amorphous In-Ga oxide (In:Ga = 1:5), O atom (bonded to 1 In and 2 Ga; 2.64 Å from the defect) at an O vacancy (charge 0; the missing O was bonded to 1 In and 2 Ga; nearest metals In at 1.8 Å, Ga at 1.8 Å, Ga at 3.0 Å, Ga at 3.1 Å and Ga at 3.5 Å) by HSE06 on r2SCAN geometries (remark: such values missed their lab check; a learned potential made the glass) -> ¹⁷O NMR quadrupolar coupling parameter C_Q 6.46 MHz
amorphous In-Zn oxide (In:Zn = 1:2), O atom (bonded to 1 In and 3 Zn; 3.04 Å from the defect) at an O vacancy holding one H (charge -1; as H on metal; the missing O was bonded to 4 Zn; nearest metals Zn at 1.6 Å, Zn at 1.6 Å, Zn at 1.8 Å, Zn at 2.1 Å and Zn at 3.3 Å) by r2SCAN (remark: such values missed their lab check; a learned potential made the glass; it may ionize in a larger cell; metals trap two of the electrons, and in HSE06 such forms are almost never as stable as charge +1) -> ¹⁷O NMR quadrupolar coupling parameter C_Q 1.79 MHz, quadrupolar asymmetry 0.60
non-crystalline In-Zn oxide of metal composition In:Zn = 1:1, O atom (bonded to 1 In and 3 Zn; 3.61 Å from the defect) at interstitial H (charge -1; as a hydroxyl; nearest metals Zn at 2.5 Å, Zn at 2.6 Å, Zn at 2.7 Å, In at 2.9 Å and Zn at 3.2 Å) by LAK on r2SCAN geometries (remark: such values missed their lab check; a learned potential made the glass; it may ionize in a larger cell; metals trap two of the electrons, and in HSE06 such forms are almost never as stable as charge +1) -> ¹⁷O NMR quadrupolar coupling parameter C_Q 3.16 MHz
amorphous 2:1:1 indium-gallium-zinc oxide, O atom (bonded to 1 In and 2 Ga; 2.84 Å from the defect) at interstitial H (charge -1; as H on metal; nearest metals In at 1.8 Å, Ga at 1.9 Å, Ga at 2.7 Å, Ga at 3.2 Å and In at 3.2 Å) by HSE06 on r2SCAN geometries (remark: such values missed their lab check; a learned potential made the glass; the structure isn't a minimum in HSE06; usually not the lowest form at this charge; includes a lasting rearrangement of the glass) -> ¹⁷O NMR quadrupolar coupling parameter C_Q 5.99 MHz
amorphous 2:3:1 indium-gallium-zinc oxide, O atom (of a hydroxyl; neighbours Ga at 1.90 Å (which has 4 O), In at 2.24 Å (6 O), In at 2.57 Å (4 O); H at 0.989 Å; 0.99 Å from the defect) at interstitial H (charge -1; as a hydroxyl; nearest metals Ga at 2.4 Å, Ga at 2.8 Å, Zn at 2.8 Å, In at 2.9 Å and In at 3.1 Å) by r2SCAN (remark: such values missed their lab check; a learned potential made the glass; it may ionize in a larger cell; metals trap two of the electrons, and in HSE06 such forms are almost never as stable as charge +1; includes a lasting rearrangement of the glass) -> ¹⁷O NMR quadrupolar coupling parameter C_Q 5.59 MHz, quadrupolar asymmetry 0.77
amorphous 4:1:1 indium-gallium-zinc oxide, O atom (bonded to 3 In and 1 Zn at 2.02 to 2.39 Å), quenched structure 6, no defects by LAK on r2SCAN geometries (remark: such values missed their lab check; a learned potential made the glass) -> ¹⁷O NMR quadrupolar coupling parameter C_Q -3.11 MHz
amorphous 1:1:4 indium-gallium-zinc oxide, O atom (bonded to 1 In, 1 Ga and 2 Zn; 3.64 Å from the defect) at an O vacancy (charge +2; the missing O was bonded to 1 In, 1 Ga and 2 Zn; nearest metals Zn at 2.1 Å, Zn at 2.3 Å, Ga at 2.3 Å, In at 2.6 Å and Ga at 2.9 Å) by r2SCAN (remark: such values missed their lab check; a learned potential made the glass; the sign means little, as η is near 1) -> ¹⁷O NMR quadrupolar coupling parameter C_Q -2.40 MHz, quadrupolar asymmetry 0.90
amorphous 2:1:3 indium-gallium-zinc oxide, O atom (bonded to 2 In and 2 Zn; 3.80 Å from the defect) at an O vacancy (charge +2; the missing O was bonded to 2 In and 2 Zn; nearest metals Zn at 2.1 Å, In at 2.3 Å, In at 2.3 Å, Zn at 2.4 Å and Zn at 3.5 Å) by HSE06 on r2SCAN geometries (remark: such values missed their lab check; a learned potential made the glass) -> ¹⁷O NMR quadrupolar coupling parameter C_Q -4.08 MHz
non-crystalline In-Zn oxide of metal composition In:Zn = 5:1, O atom (bonded to 3 In and 1 Zn; to 2 In and 2 Zn without the defect; 3.41 Å from the defect) at interstitial H (charge -1; as a hydroxyl; nearest metals Zn at 2.3 Å, Zn at 2.6 Å, In at 2.7 Å, In at 2.7 Å and In at 3.0 Å) by HSE06 on r2SCAN geometries (remark: such values missed their lab check; a learned potential made the glass; it may ionize in a larger cell; metals trap two of the electrons, and in HSE06 such forms are almost never as stable as charge +1; includes a lasting rearrangement of the glass) -> ¹⁷O NMR quadrupolar coupling parameter C_Q 3.77 MHz
amorphous In-Ga oxide (In:Ga = 1:1), O atom (bonded to 3 In and 1 Ga; 3.77 Å from the defect) at an O vacancy holding one H (charge +1; as H on metal; the missing O was bonded to 2 In and 2 Ga; nearest metals Ga at 1.6 Å, In at 2.2 Å, In at 2.3 Å, Ga at 2.6 Å and Ga at 3.6 Å) by r2SCAN (remark: such values missed their lab check; a learned potential made the glass) -> ¹⁷O NMR quadrupolar coupling parameter C_Q -3.49 MHz, quadrupolar asymmetry 0.46
amorphous In-Ga-Zn oxide (In:Ga:Zn = 3:1:1), O atom (bonded to 1 In and 2 Ga; 3.28 Å from the defect) at an O vacancy holding one H (charge -1; as H on metal; the missing O was bonded to 2 In, 1 Ga and 1 Zn; nearest metals Zn at 2.0 Å, Ga at 2.1 Å, In at 2.3 Å, In at 2.5 Å and In at 3.2 Å) by r2SCAN (remark: such values missed their lab check; a learned potential made the glass; it may ionize in a larger cell; metals trap two of the electrons, and in HSE06 such forms are almost never as stable as charge +1) -> ¹⁷O NMR quadrupolar coupling parameter C_Q 5.22 MHz, quadrupolar asymmetry 0.61
amorphous 1:2:1 indium-gallium-zinc oxide, O atom (neighbours Ga at 1.88 Å (which has 4 O), In at 2.07 Å (4 O), Zn at 2.09 Å (4 O), Ga at 2.11 Å (5 O); 2.47 Å from the defect) at an O vacancy (charge +2; the missing O was bonded to 2 In, 1 Ga and 1 Zn; nearest metals Ga at 2.1 Å, In at 2.3 Å, Zn at 2.6 Å, In at 3.1 Å and Zn at 3.3 Å) by LAK on r2SCAN geometries (remark: such values missed their lab check; a learned potential made the glass) -> ¹⁷O NMR quadrupolar coupling parameter C_Q 3.22 MHz, quadrupolar asymmetry 0.43
non-crystalline Ga-Zn oxide of metal composition Ga:Zn = 1:5, O atom (of a hydroxyl; neighbours Zn at 1.98 Å (which has 4 O), Zn at 2.07 Å (5 O), Zn at 2.40 Å (5 O); H at 0.977 Å; 0.98 Å from the defect) at interstitial H (charge +1; as a hydroxyl; nearest metals Zn at 2.4 Å, Zn at 2.5 Å, Zn at 2.6 Å, Zn at 2.8 Å and Zn at 2.8 Å) by r2SCAN (remark: such values missed their lab check; a learned potential made the glass; the sign means little, as η is near 1) -> ¹⁷O NMR quadrupolar coupling parameter C_Q 5.23 MHz, quadrupolar asymmetry 0.97
non-crystalline Ga-Zn oxide of metal composition Ga:Zn = 5:1, O atom (bonded to 3 Ga at 1.81 to 2.04 Å), quenched structure 8, no defects by LAK on r2SCAN geometries (remark: such values missed their lab check; a learned potential made the glass) -> ¹⁷O NMR quadrupolar coupling parameter C_Q 5.14 MHz
amorphous In2O3 (a-In2O3), O atom (bonded to 3 In; 2.20 Å from the defect) at interstitial H (charge -1; as a hydroxyl; nearest metals In at 2.7 Å, In at 2.8 Å, In at 2.9 Å, In at 3.2 Å and In at 3.7 Å) by r2SCAN (remark: such values missed their lab check; a learned potential made the glass; metals trap two of the electrons, and in HSE06 such forms are almost never as stable as charge +1) -> ¹⁷O NMR quadrupolar coupling parameter C_Q 4.64 MHz, quadrupolar asymmetry 0.67
amorphous In-Ga-Zn oxide (In:Ga:Zn = 1:4:1), O atom (bonded to 3 Ga; 3.43 Å from the defect) at an O vacancy (charge +2; the missing O was bonded to 2 Ga and 2 Zn; nearest metals Ga at 2.0 Å, Zn at 2.4 Å, Ga at 2.8 Å, Zn at 2.9 Å and Zn at 3.3 Å) by LAK on r2SCAN geometries (remark: such values missed their lab check; a learned potential made the glass) -> ¹⁷O NMR quadrupolar coupling parameter C_Q 5.33 MHz
amorphous 5:1:6 indium-gallium-zinc oxide, O atom (bonded to 2 In, 1 Ga and 1 Zn; 3.26 Å from the defect) at interstitial H (charge -1; as a hydroxyl; nearest metals Zn at 2.3 Å, Zn at 2.6 Å, In at 2.7 Å, In at 2.9 Å and In at 2.9 Å) by LAK on r2SCAN geometries (remark: such values missed their lab check; a learned potential made the glass; it may ionize in a larger cell; metals trap two of the electrons, and in HSE06 such forms are almost never as stable as charge +1; includes a lasting rearrangement of the glass) -> ¹⁷O NMR quadrupolar coupling parameter C_Q -2.85 MHz
non-crystalline In-Zn oxide of metal composition In:Zn = 1:3, O atom (bonded to 2 In and 2 Zn; 3.86 Å from the defect) at interstitial H (charge -1; as a hydroxyl; nearest metals Zn at 2.3 Å, Zn at 2.4 Å, Zn at 2.4 Å, In at 2.7 Å and Zn at 2.8 Å) by LAK on r2SCAN geometries (remark: such values missed their lab check; a learned potential made the glass; it may ionize in a larger cell; metals trap two of the electrons, and in HSE06 such forms are almost never as stable as charge +1; includes a lasting rearrangement of the glass) -> ¹⁷O NMR quadrupolar coupling parameter C_Q 2.74 MHz
non-crystalline In-Ga oxide of metal composition In:Ga = 3:1, O atom (bonded to 3 In and 1 Ga; 3.16 Å from the defect) at an O vacancy with one H 3.2 Å away (charge -1; as H on metal; the missing O was bonded to 4 In; the metals nearest to the vacant site are In at 1.8 Å, In at 1.8 Å, In at 2.4 Å, In at 3.8 Å and In at 3.8 Å) by r2SCAN (remark: such values missed their lab check; a learned potential made the glass; metals trap two of the electrons, and in HSE06 such forms are almost never as stable as charge +1) -> ¹⁷O NMR quadrupolar coupling parameter C_Q 2.21 MHz, quadrupolar asymmetry 0.46
non-crystalline In-Zn oxide of metal composition In:Zn = 1:5, O atom (bonded to 1 In and 3 Zn; 3.50 Å from the defect) at interstitial H (charge +1; as a hydroxyl; nearest metals Zn at 2.2 Å, Zn at 2.4 Å, Zn at 2.6 Å, Zn at 2.7 Å and In at 2.8 Å) by r2SCAN (remark: such values missed their lab check; a learned potential made the glass) -> ¹⁷O NMR quadrupolar coupling parameter C_Q 1.30 MHz, quadrupolar asymmetry 0.66
amorphous In-Ga oxide (In:Ga = 1:2), O atom (bonded to 1 In and 2 Ga at 1.82 to 2.17 Å), defect-free, quenched sample 3 by r2SCAN with semicore states (remark: such values missed their lab check; a learned potential made the glass) -> ¹⁷O NMR quadrupolar coupling parameter C_Q 4.35 MHz
non-crystalline Ga-Zn oxide of metal composition Ga:Zn = 1:1, O atom (bonded to 2 Ga and 1 Zn; 3.52 Å from the defect) at interstitial H (charge -1; as H on metal; nearest metals Ga at 1.6 Å, Zn at 2.2 Å, Ga at 2.5 Å, Zn at 2.9 Å and Zn at 3.0 Å) by r2SCAN (remark: such values missed their lab check; a learned potential made the glass; usually not the lowest form at this charge; the sign means little, as η is near 1) -> ¹⁷O NMR quadrupolar coupling parameter C_Q 5.13 MHz, quadrupolar asymmetry 0.97
amorphous 3:2:1 indium-gallium-zinc oxide, O atom (bonded to 2 In and 1 Ga; 2.78 Å from the defect) at interstitial H (charge -1; as a hydroxyl; nearest metals Ga at 2.4 Å, In at 2.8 Å, In at 3.0 Å, In at 3.2 Å and Ga at 3.2 Å) by HSE06 on r2SCAN geometries (remark: such values missed their lab check; a learned potential made the glass; it may ionize in a larger cell; metals trap two of the electrons, and in HSE06 such forms are almost never as stable as charge +1; includes a lasting rearrangement of the glass) -> ¹⁷O NMR quadrupolar coupling parameter C_Q 5.79 MHz
amorphous In-Ga oxide (In:Ga = 2:1), O atom (bonded to 3 In; to 2 In and 1 Ga without the defect; 1.81 Å from the defect) at interstitial H (charge -1; as a hydroxyl; nearest metals In at 2.4 Å, In at 2.5 Å, In at 2.5 Å, In at 2.6 Å and Ga at 3.0 Å) by LAK on r2SCAN geometries (remark: such values missed their lab check; a learned potential made the glass; metals trap two of the electrons, and in HSE06 such forms are almost never as stable as charge +1; includes a lasting rearrangement of the glass) -> ¹⁷O NMR quadrupolar coupling parameter C_Q 4.59 MHz
non-crystalline In-Zn oxide of metal composition In:Zn = 2:1, O atom (bonded to 2 In and 2 Zn; 3.75 Å from the defect) at interstitial H (charge +1; as a hydroxyl; nearest metals Zn at 2.4 Å, Zn at 2.5 Å, Zn at 2.5 Å, In at 2.8 Å and Zn at 2.9 Å) by HSE06 on r2SCAN geometries (remark: such values missed their lab check; a learned potential made the glass) -> ¹⁷O NMR quadrupolar coupling parameter C_Q 1.73 MHz
amorphous In-Ga-Zn oxide (In:Ga:Zn = 1:1:2), O atom (bonded to 1 In, 1 Ga and 1 Zn; to 1 In, 1 Ga and 2 Zn without the defect; 3.36 Å from the defect) at interstitial H (charge -1; as H on metal; nearest metals Zn at 1.6 Å, Ga at 1.8 Å, Zn at 2.9 Å, Ga at 3.0 Å and Ga at 3.3 Å) by HSE06 on r2SCAN geometries (remark: such values missed their lab check; a learned potential made the glass; usually not the lowest form at this charge; includes a lasting rearrangement of the glass) -> ¹⁷O NMR quadrupolar coupling parameter C_Q 4.30 MHz
non-crystalline Ga-Zn oxide of metal composition Ga:Zn = 1:2, O atom (bonded to 4 Zn; 3.81 Å from the defect) at interstitial H (charge +1; as a hydroxyl; nearest metals Zn at 2.3 Å, Zn at 2.5 Å, Ga at 2.6 Å, Zn at 2.8 Å and Zn at 2.9 Å) by HSE06 on r2SCAN geometries (remark: such values missed their lab check; a learned potential made the glass) -> ¹⁷O NMR quadrupolar coupling parameter C_Q 3.90 MHz
low-density amorphous structure of InGaZnO4 at 5.53 grams per cubic centimetre, O atom (bonded to 1 In and 2 Ga; 3.82 Å from the defect) at two interstitial H from a split H2 (charge 0; as one H on metal and a hydroxyl; the metals nearest to either H are Zn at 1.7 Å, Zn at 1.7 Å, Zn at 2.3 Å, Ga at 2.4 Å and Ga at 2.6 Å) by HSE06 on r2SCAN geometries (remark: such values missed their lab check; a learned potential made the glass) -> ¹⁷O NMR quadrupolar coupling parameter C_Q 5.71 MHz
amorphous In-Ga-Zn oxide (In:Ga:Zn = 2:1:2), O atom (bonded to 1 In, 1 Ga and 1 Zn at 1.83 to 2.25 Å), defect-free, quenched sample 7 by LAK on r2SCAN geometries (remark: such values missed their lab check; a learned potential made the glass) -> ¹⁷O NMR quadrupolar coupling parameter C_Q 5.37 MHz
non-crystalline Ga-Zn oxide of metal composition Ga:Zn = 2:1, O atom (bonded to 3 Ga; to 2 Ga and 1 Zn without the defect; 1.87 Å from the defect) at an O vacancy (charge +2; the missing O was bonded to 2 Ga and 1 Zn; nearest metals Ga at 2.0 Å, Ga at 2.3 Å, Zn at 2.5 Å, Ga at 3.1 Å and Ga at 3.4 Å) by LAK on r2SCAN geometries (remark: such values missed their lab check; a learned potential made the glass; includes a lasting rearrangement of the glass) -> ¹⁷O NMR quadrupolar coupling parameter C_Q 5.52 MHz
amorphous 3:1:2 indium-gallium-zinc oxide, O atom (bonded to 1 In and 3 Zn; 3.90 Å from the defect) at interstitial H (charge -1; as a hydroxyl; nearest metals Ga at 2.3 Å, Zn at 2.6 Å, In at 2.7 Å, Ga at 2.8 Å and In at 2.8 Å) by LAK on r2SCAN geometries (remark: such values missed their lab check; a learned potential made the glass; it may ionize in a larger cell; metals trap two of the electrons, and in HSE06 such forms are almost never as stable as charge +1) -> ¹⁷O NMR quadrupolar coupling parameter C_Q 1.63 MHz
amorphous In-Ga-Zn oxide (In:Ga:Zn = 1:3:6), O atom (bonded to 4 Zn; 3.64 Å from the defect) at an O vacancy holding one H (charge +1; as H on metal; the missing O was bonded to 1 Ga and 3 Zn; nearest metals Zn at 1.6 Å, Ga at 2.3 Å, Zn at 2.5 Å, Ga at 3.0 Å and Zn at 3.2 Å) by r2SCAN (remark: such values missed their lab check; a learned potential made the glass) -> ¹⁷O NMR quadrupolar coupling parameter C_Q 2.02 MHz, quadrupolar asymmetry 0.47